First-principles data

crystal, space group, case, functional, remark, result
hexagonal zirconium diboride (ZrB2), P6/mmm, "AlB2 structure, sheared on the (10-10) plane in the [0001] direction, all other stresses zero", GGA-PBEsol, "past the peak, where the crystal may have given way", true stress in shear at 30.6% strain 31.0 GPa
InGaZnO4 in a low-density amorphous state at 5.24 g/cm³, -, "In atom (bonded to 6 O at 2.09 to 2.63 Å), quenched structure 4, no defects", LAK on r²SCAN geometries, "such values missed their lab check, which had only other elements; a learned potential made the glass", ¹¹⁵In quadrupole coupling C_Q (eQV_zz/h) -117 MHz
amorphous In-Zn oxide (In:Zn = 1:2), -, "Zn atom (bonded to 3 O; 2.83 Å from the defect) at an O vacancy holding one H (charge -1; as H on metal; the missing O was bonded to 1 In and 3 Zn; nearest metals In at 1.9 Å, Zn at 1.9 Å, Zn at 2.3 Å, Zn at 2.4 Å and Zn at 3.6 Å)", LAK on r²SCAN geometries, "such values missed their lab check; a learned potential made the glass; it may ionize in a larger cell; metals trap two of the electrons, and in HSE06 such forms are almost never as stable as charge +1", ⁶⁷Zn quadrupole coupling constant (C_Q) 46.6 MHz
gas-phase reaction AlH2Br → AlBr + H2, -, -, CCSD(T)//PBE0-D3(BJ), not checked against measurements, molar reaction enthalpy at 298 K 65.4 kJ mol⁻¹
non-crystalline Al2O3 with 7.2 surface OH groups per square nanometer, -, "inhibitor layer of aniline (bound by aniline + OH* → C6H6N* + H2O), 1.11 nm² supercell", optB88-vdW//r²SCAN+rVV10, r2SCAN+rVV10 missed its lab check on layers' densities and losses; one patch of a glass that a learned potential made; the slab has a lower form, reaction energy per added molecule from 0 to 0.9 per nm² 0.05 eV; reaction energy per added molecule from 0.9 to 1.8 per nm² 0.16 eV; reaction energy per added molecule from 1.8 to 2.7 per nm² 0.02 eV; reaction energy per added molecule from 2.7 to 3.6 per nm² 0.35 eV
"aqueous-phase reaction of H3PO4, aided by H3O⁺, with the silicon nitride model compound Si(NH2)3-NHSiH3 to break the Si–N bond", -, "3 extra explicit H2O, [preassociated etchant] = 1 M, associative mechanism", ωB97M-V/SMD//B3LYP-D4, "this method missed its lab check; probably overstates the barrier, as another protonated group would leave first; ωB97M-V's Si-N barriers are far below those from measured etch rates", largest free energy barrier at 25 °C measured from the reactants or any preceding minimum 42.2 kJ mol⁻¹; log10 of the Eyring rate constant per bond (s⁻¹) at 25 °C and 1 M preassociated etchant 5.4
P-doped wurtzite Al0.67Sc0.33N (4.17% anion substitution), -, "0 GPa, Al32Sc16P2N46 quasirandom supercell, single configuration", GGA-PBEsol, -, longitudinal sound velocity v33^D 8.67 km/s
short-circuited W(110)/Hf0.5Zr0.5O2(001)/W(110) capacitor with a polar Pca2_1 film, -, "8 cation planes thick, ordered alloy, bcc W strained to fit the film, abrupt single-domain model, polarization counted from cubic fluorite, with Al in place of all the outermost cations and 1/2 O removed for each outermost cation at its top interface", LDA on r²SCAN+rVV10 geometries, not checked against measurements, "average electron barrier of the two contacts, poled up minus poled down -0.59 eV; excess energy of the P↑ state over the P↓ state -0.44 J/m^2"
the reaction CH3CCHCCH3* → CH3CCHCCH2* + H* on Al/Rh-terminated RhAl(110), -, -, harmonic transition-state theory on RPBE//rev-vdW-DF2, -, "200 °C forward rate constant, log10(k/s⁻¹) 4.3; 300 °C forward rate constant, log10(k/s⁻¹) 5.5; 400 °C forward rate constant, log10(k/s⁻¹) 6.4; log₁₀(k_−1/s⁻¹), reverse step, per site with θ = 1 for each reacting adsorbate, T = 300 °C 7.8"
non-crystalline HfO2 with 6.7 surface OH groups per square nanometer, -, "reaction OH* + PhPO3H2 → C6H6O3P* + H2O (with further changes of bonds; PhPO3H2 = phenylphosphonic acid), 1.19 nm² supercell", rev-vdW-DF2//r²SCAN+rVV10, not checked against measurements; one patch of a glass that a learned potential made; other bonds change too, reaction energy from the separated reactants to the separated products -2.03 eV
beta-silicon nitride, P6_3/m, "interstitial rhodium atom, total spin moment of 1 μB in the 0 charge state and 0 μB in the -1 charge state", HSE06 + one-dimensional multiphonon theory, "the carrier changes its orbital on the way; such values missed their lab check badly, and real capture can be far faster", "σn (direct multiphonon, 300 K, q = 0) 1.6e-17 cm²; σn (direct multiphonon, 150 K, q = 0) 7.6e-18 cm²; σn (direct multiphonon, 450 K, q = 0) 2.6e-17 cm²; electron trapping coefficient at room temperature via direct multiphonon emission, trap charge state 0 prior to capture 2.1e-10 cm³/s; thermal activation energy of σn near 300 K, electron capture at q = 0 0.03 eV"
bare W(110) versus amorphous SiO2 with 4.1 OH per nm², -, "initial uptake of WCl5 after the inhibitor aniline (100 Pa; a full layer wherever it stays), precursor at 10 Pa", transition-state theory on r²SCAN+rVV10 (no better than guessing on published processes), "this method missed its lab check on sticking probabilities; first steps on ideal surfaces, not a film's selectivity; one patch of a glass that a learned potential made; the slab has a lower form; this approach missed its lab check on selectivity; uptake on W(110) may be too high", orders of magnitude by which uptake on W(110) is faster than on SiO2 at 250 °C 0.1; orders of magnitude by which uptake on W(110) is faster than on SiO2 at 400 °C 0.7; orders of magnitude by which uptake on W(110) is faster than on SiO2 at 550 °C 1.2
methylated amorphous SiO2 with 2.8 Si-CH3/nm² and 1.4 OH/nm² (model of SiOCH), -, "tetrakis(dimethylamido)titanium adsorbed, 1.45 nm² supercell", transition-state theory on rev-vdW-DF2//r²SCAN+rVV10, not checked against measurements; one patch of a glass that a learned potential made; the slab may have a lower form, "Ea(molecular desorption, 250 °C) in the Arrhenius rate law 0.78 eV; lg(k_des/s⁻¹), molecular desorption, T = 150 °C 10.1; lg(k_des/s⁻¹), molecular desorption, T = 250 °C 11.9; lg(k_des/s⁻¹), molecular desorption, T = 350 °C 13.0"
silicon-I, -, "substitutional antimony dopant complexed with an interstitial nitrogen atom, charge +1, Cs symmetry, local vibrational mode: the 2nd highest of 2", r²SCAN, -, harmonic vibrational frequency 802 cm^-1; harmonic wavenumber for a supercell of 64 lattice sites with single-k-point sampling 781 cm^-1; harmonic frequency ω with nitrogen-15 substituted for the defect's nitrogen-14 atom 782 cm^-1
cubic elemental silver (Ag), Fm-3m, "Ag vacancy at the 1/2⟨110⟩ edge dislocation, 1/2⟨110⟩(111) slip system, dislocation line along ⟨112⟩, one defect every 9.9 Å along the dislocation", r²SCAN on PBEsol geometries, this method missed its lab check, dislocation binding energy Eb (Eb > 0 means attraction) 0.22 eV
tetragonal tantalum phosphide (TaP), I4_1md, "free-standing 2.28 nm thick (001) film, thickness: 16 atomic layers, surfaces: nonequivalent, top termination: Ta", PBEsol on rescaled r²SCAN geometries, functionals differ widely on its moments, maximum atomic magnetic moment 0.00 Bohr magnetons
"wurtzite AlN alloyed with Ca and Ti at 25% and 25% of the cation sites, respectively", -, "0 GPa, Al24Ca12Ti12N48 quasirandom supercell, single configuration", GGA-PBEsol, the same calculation in r2SCAN+rVV10 missed its lab check, "thickness-extensional coupling factor squared, k_t² 14.2 %"
outward diffusion of O at the Al-terminated Al3Ti(110) surface, -, "the most weakly bound atom of an adsorbed layer of 10.0 O atoms/nm² (7 per cell), with the others left on the surface, from its most stable site up to 2.15 Å deep to that on the surface", BEEF-vdW on rescaled rev-vdW-DF2 geometries, "not checked against measurements; the layer reconstructs the surface, and other reconstructions may be lower; metastable, as a structure with another adatom moved lies lower", overall classical barrier height (ZPE excluded) 0.64 eV
a 4-atom W cluster on Rh(111), -, unreacted with the surface, GGA-PBEsol, the same calculation in r2SCAN+rVV10 missed its lab check, energy of the heaped or upright form less the flat-lying form 1.08 eV
wurtzite Al0.75Sc0.25N with Be on 6.25% of the cation sites and compensating vacancies on 2.08% of the N sites, -, "stress-free, one quasi-random Al33Sc12Be3N47 cell", r²SCAN+rVV10, -, longitudinal sound velocity v33^D 9.33 km/s
(110) surface of molybdenum with a 2×1 superstructure of oxygen in threefold hollows at half-monolayer coverage, -, "surface Mo atom (bonded to O and 10 Mo, and to C of the adsorbate; 1.0 Å below the adsorbate-free surface's top heavy atom) beside intact adsorbed Mo(CO)6, areal coverage of 0.89 per square nanometer", RPBE ΔSCF on r²SCAN+rVV10 geometries, "its lab check passed, but had no case like this; at best metastable, as a reacted form is lower", BE(Mo 3d5/2) relative to the Fermi edge with single-line experimental calibration 227.98 eV; Mo 3d5/2 CLS relative to the substrate component 0.08 eV
Al(acac)Cl2 adsorbed on Al/Ir-terminated IrAl(110), -, acac: acetylacetonate, detailed balance with unit sticking on r²SCAN+rVV10//rev-vdW-DF2, "the same calculation in rev-vdW-DF2 missed its lab check on binding energies; some starts fell apart, so it may be short-lived", log10(kd/s⁻¹) for desorption at 200 °C -1.8; log10(kd/s⁻¹) for desorption at 300 °C 2.2; log10(kd/s⁻¹) for desorption at 400 °C 4.9
bare W(110), -, "reaction CH3SO3* → CH3* + SO2* + O* at a full inhibitor layer of methanesulfonic acid (bound by MeSO3H → CH3SO3* + ½ H2; 6.1 per nm²), 1.48 nm² cell", transition-state theory on r²SCAN+rVV10, "this method missed its lab check on layers' densities and losses; faster ways of decomposing weren't searched; other bonds change too; the product can fall back, so it assumes a further step that takes 1 s; the products may lie far above their lowest places; with estimated vibrations", "log10 of the net turnover frequency in s⁻¹ at 150 °C, neglecting competing reactions -12.5; log10 of the net turnover frequency in s⁻¹ at 250 °C, neglecting competing reactions -10.1; log10 of the net turnover frequency in s⁻¹ at 350 °C, neglecting competing reactions -8.5; log10 of the net turnover frequency in s⁻¹ at 450 °C, neglecting competing reactions -7.3"
"shorted capacitor of (0001)-oriented wurtzite-type Al0.67Sc0.33N with (001)-oriented, SrO-terminated SrNbO3 electrodes", -, "8 cation planes thick, ordered alloy with zigzag chains of the rarer cation, cubic perovskite SrNbO3 strained to fit the film, abrupt single-domain model, at the interface that the polarization points away from", r²SCAN+rVV10, not checked against measurements; an electrode reconstructed, number of contacts per unit area between film Al and electrode Sr atoms 10.9 per nm²; shortest distance from a film aluminum atom to an electrode strontium atom 2.93 Å; mean contact distance d(Al_film–Sr_electrode) 3.27 Å; number of contacts per unit area between film Sc and electrode Sr atoms 9.6 per nm²; shortest distance from a film scandium atom to an electrode strontium atom 3.13 Å; mean contact distance d(Sc_film–Sr_electrode) 3.74 Å